Calculated properties

N2H4 adsorbed on a (111) iridium surface already carrying 1.9 acetylacetonate groups per square nanometer, 1.61 nm² cell, acac: acetylacetonate | rev-vdW-DF2 (remark: this method missed its lab check on clean surfaces) | ΔE_ads (negative for stable adsorption): -1.59 eV
alpha-Al2O3, La–C complex (La_Al–C_O), most stable geometry for each charge state | DD-r2SCAN (remark: the supercell may bias an open shell's anisotropy; not checked against measurements) | strain derivative of the defect formation energy, dE_f/dε, for biaxial tension in the (001) plane, q = -1, E_F at the VBM: -925 meV/% | strain derivative of the defect formation energy for uniaxial stress along [100] (tensile strain positive), charge state -1, E_F at the VBM, minimum over defect orientations: -352 meV/% | strain coefficient of the formation energy (tension positive) for uniaxial loading along [100] with free lateral relaxation, most positive over orientations, charge -1, Fermi level at E_V: -307 meV/%
low-quartz SiO2(0001), initially bare with surface Si-O-Si linkages, after 1.4 O per square nanometer are each substituted with 2 Cl, reaction O(surface) + 2 HCl(g) → 2 Cl(surface) + H2O(g), 1.44 nm² surface cell | RPA@PBEsol//r2SCAN+rVV10 (remark: not checked against measurements; a rebuilt layer, which a real surface needn't reach) | avg. reaction energy, zero to current coverage: 0.26 eV
Ge(111), with one Cl on each top Ge atom, after adsorbing 1.6 O per nm², removal of one surface atom as GeO(g), 1.25 nm² cell | r2SCAN+rVV10 (remark: not checked against measurements; a rebuilt layer, which a real surface needn't reach; an upper bound) | ΔE_removal at the most favorable site found, with any ligands drawn from the surface: 3.27 eV
zinc blende GaP [F-43m], Te–Si complex (Te_P–Si_Ga), charge +1, spin 1/2, about C3v symmetry, nucleus: Ga with 4 P at 2.35 to 2.37 Å, 3.35 Å from the atom with the most spin, mean of 3 alike | DD-PBE0 on HSE06 geometries (remark: this charge is never the stable one) | spin density integrated over the atom's Voronoi cell: 0.023 electrons
O vacancy with 2 La in place of 2 Hf beside it near the interface of orthorhombic HfO2(100) on amorphous SiO2, d = 0.3 Å from interface 1, in the o-HfO2 region | HISS (remark: one site in one model; a hybrid's energy for a metal is a doubtful reference; not checked against measurements) | passivation reaction energy (negative if exothermic) exchanging atoms with double hcp La and hcp Hf (Fermi level at mid-gap of orthorhombic HfO2): 1.59 eV
amorphous HfO2 with 6.7 F per nm², Cl atom (bonded to H, and to Hf of the surface; donating an H bond to F) of intact adsorbed HCl, coverage 0.84 per nm² | PBEsol ΔSCF on r2SCAN+rVV10 geometries (remark: not checked against measurements; one small patch, and a learned potential made the glass; the surface is metastable, as it has a lower form; at best metastable, as a reacted form is lower) | Cl 2p3/2 core-electron binding energy shift (ΔCEBE) relative to Cl bound to H in an isolated HCl molecule: -0.53 eV
AlN [P63mc], cleavage through a sheet of Ca on Al sites in the (10-10) plane, wurtzite structure, 1.62 Ca per nm² or 1 per 4 primitive cells of the plane, neutral cell, cut between atomic planes 1.79 Å apart, with Al and N outermost on both sides, with Ca on the relaxed surface after cleaving | DFT-r2SCAN (remark: may depend on the slab's thickness; may be a surface state) | energy to raise an electron from the highest filled state to the vacuum level at the face with Ca: 4.41 eV
isolated slab with 8 metal-atom layers built from bulk ferroelectric Pca21 ZrO2 in the (011) orientation, polar axis along c, 1×2 cell, OH⁻ added to the positive face and H⁺ to the negative face, 1 of each per 76 Å² cell | PBEsol on r2SCAN+rVV10 geometries (remark: not checked against measurements; includes the effect of the field from its faces' net charge; the bare film is only metastable) | H2O adsorption energy per pair of charges placed on the faces, relative to the clean slab (negative if exothermic): -2.989 eV
4H-SiC, Ti–Si complex (Ti_Si–Si_C), 4H polytype, charge +1, spin 1/2, on the quasi-cubic site of C and the quasi-cubic site of Si, about C3v symmetry, nucleus: Si with 4 C at 1.88 to 2.00 Å, 6.66 Å from the atom with the most spin | DFT-HSE06 | spin density integrated over the atom's Voronoi cell: 0.013 electrons | local s-channel spin population (PAW-sphere projection): 0.002 electrons | p contribution to the site's PAW-sphere spin magnetisation: 0.007 electrons | atomic d spin population ρ_d (PAW sphere): 0.001 electrons
adsorbate-free Ta(110), Al atom (in CH3Al; bonded to C, and to 4 Ta of the surface) of the adsorbed product of the step AlMe2* → AlMe* + Me* (earlier: AlMe3 monomer dissociates at its bond to Me), 0.81 nm⁻² coverage | RPBE ΔSCF on r2SCAN+rVV10 geometries (remark: its lab check passed, but had no case like this; its calibration, in a metal, may not carry over; the product may have lower forms) | BE(Al 2p3/2) relative to the Fermi edge with single-line experimental calibration: 72.02 eV
perovskite-type KTaO3 in which niobium replaces 6 of the tantalum atoms in 8 formula units, Cm (No. 8), single SQS cell at zero stress, a ≤ b ≤ c in the pseudocubic setting | DFT-PBEsol (remark: not checked against measurements; one mode may be slightly unstable) | lattice constant a: 3.996 Å | lattice parameter b: 3.996 Å | unit cell parameter c: 4.005 Å | volume per formula unit: 63.95 Å^3 | ⟨B–X–B⟩ angle (B = octahedral cation, X = bridging anion): 173.2 ° | maximum angular distortion of the unit cell from 90°: 0.1 °
clean Si0.5Ge0.5(100)-p(2×2) with buckled dimers, C atom (in CH3; bonded to 3 H, and to Si of the surface) of reacted AlMe2(OiPr) (split into C4H10AlO (on Ge and Si) and CH3 (on Si)), 0.82 nm⁻² coverage | r2SCAN ΔSCF on r2SCAN+rVV10 geometries (remark: its lab check passed, but had no case like this; one random arrangement of the alloy; other products may be lower) | BE(C 1s) relative to E_vac of the surface prior to adsorption (single-line experimental calibration): 288.95 eV
Ga3AlP4 [P-43m], interstitial O, an ordered alloy | r2SCAN with HSE06 band edges (remark: a charge may not be stable; a lower state may be missing) | most positive stable charge state: 0.00 e | minimum stable charge state: -2 e
zinc-blende InP [F-43m], Ta on In's site, in its lowest form at each charge | DFT-r2SCAN | relaxation volume (charge state +1, electron reservoir at the VBM): -3.1 Å^3 | relaxation volume (charge state +1, electron reservoir at the CBM): 10.6 Å^3 | min. slope of formation energy vs. (001) biaxial tensile strain across orientational variants of the defect, q = +1, E_F = VBM: 8 meV/% | max. slope of formation energy vs. (001) biaxial tensile strain across orientational variants of the defect, q = +1, E_F = VBM: 20 meV/% | strain derivative of the defect formation energy for uniaxial stress along [110] (tensile strain positive), charge state +1, E_F at the VBM, minimum over defect orientations: 4 meV/% | strain coefficient of the formation energy (tension positive) for uniaxial loading along [110] with free lateral relaxation, most positive over orientations, charge +1, Fermi level at E_V: 10 meV/%
rutile TiO2, Cr on the Ti site (Cr_Ti), charge -1, spin 3/2, about D2h symmetry, nucleus: Ti with 6 O at 1.93 to 2.02 Å, 3.54 Å from the atom with the most spin, mean of 4 alike | r2SCAN on HSE06 geometries (remark: hardly checked against measurements for such a metal; in a test radical the isotropic part was over 25% off the all-electron value) | A_iso(⁴⁷Ti): -0.61 MHz | dipolar hyperfine constant T for ⁴⁷Ti (A∥ = a_iso + 2T): -0.16 MHz
reaction Rh(MeCp)(chd)* + H* → Rh(chd)* + MeCpH* on Rh(211), MeCpH: 1-methylcyclopentadiene, chd: 1,3-cyclohexadiene | rev-vdW-DF2 (remark: the saddle is only one stage's, and another may be higher; a lower path, on which other bonds change too, may exist; DFT didn't follow the whole path) | Rh-C bond length in the transition state (breaking bond): 2.17 Å | r(C···H) of the newly forming bond in the transition structure: 1.44 Å | rigid-slab imaginary frequency at the first-order saddle point, given as a positive number: 844 cm^-1 | q_Bader(ads) at the TS: -0.02 e | zero-point vibrational energy correction to the forward reaction barrier: -0.02 eV
NH2 adsorbed on Mo(110) precovered with 2.3 (EtCp) per nm², 1.75 nm² cell | r2SCAN+rVV10//rev-vdW-DF2 (remark: the same calculation in rev-vdW-DF2 missed its lab check on clean surfaces) | ΔE_f [NH3(g)/H2(g) reference]: -1.05 eV
amorphous Ga-Zn mixed oxide with a molar Ga-to-Zn ratio of 2:1, O atom (bonded to 3 Ga at 1.84 to 2.02 Å), defect-free, melt-quenched sample 7 | DFT-r2SCAN (remark: such values missed their lab check; a learned potential made the glass) | ¹⁷O NMR quadrupolar coupling parameter C_Q: 5.71 MHz | EFG tensor asymmetry: 0.40
a-InGaZnO (In:Ga:Zn = 1:4:1), O atom (neighbours Ga at 1.85 Å (which has 4 O), In at 2.06 Å (4 O), Zn at 2.06 Å (4 O); 3.37 Å from the defect) at an O vacancy (charge +2; the missing O was bonded to 1 In, 1 Ga and 1 Zn; nearest metals Ga at 2.0 Å, Zn at 2.3 Å, In at 2.8 Å, Ga at 3.1 Å and Zn at 3.1 Å) | LAK ΔSCF on r2SCAN geometries (remark: not checked against measurements; a learned potential made the glass; includes a lasting rearrangement of the glass; without the cell's charged background, about 0.2 eV higher per unit of positive charge) | O 1s core-level binding energy shift relative to the O average in the defect-free film: 0.25 eV
a single Ni adatom on Ru(10-10) | RPBE (remark: the same calculation in r2SCAN+rVV10 missed its lab check on metal adatoms; the program warned about an electronic state; the slab's magnetism may be an artefact) | ΔE_ads from the free atom (negative = exothermic): -4.001 eV
H at an interstitial site in amorphous In-Sn oxide (In:Sn = 5:1 at. ratio), sample #4, 155 atoms | DFT-r2SCAN (remark: a learned potential made the glass; not checked against measurements) | mean energy over all O sites relative to the most stable form found, charge +1: 1.06 eV | root-mean-square deviation of the site energy from its mean over all O sites, q = +1: 0.37 eV
hexagonal La2O3 [P-3m1], C on O's site, charge 0, spin 1, on the O site with 6 La at a mean 2.73 Å, about C2h symmetry, nucleus: La with 7 O at 2.36 to 2.74 Å, 5.14 Å from the atom with the most spin, mean of 4 alike | PBEsol on HSE06 geometries (remark: the isotropic part lacks core polarization) | isotropic part of the ¹³⁹La hyperfine tensor: 3.38 MHz | anisotropic ¹³⁹La hyperfine coupling constant b (A∥ = a + 2b): 0.47 MHz
interstitial H near the interface of HfO2/SiO2 on Si(001), 0.5 Å into the amorphous SiO2 from interface 4, the lower (001) face of Si against SiO2, bonded to 1 O at charge +1, bonded to 1 Si at charge -1, Fermi level at the VBM of Si, against H2 molecules | DFT-HSE06 (remark: one site in one model; its depth differs with its charge; not checked against measurements) | formation energy (q = +1): 0.35 eV | formation energy (q = -1): 1.33 eV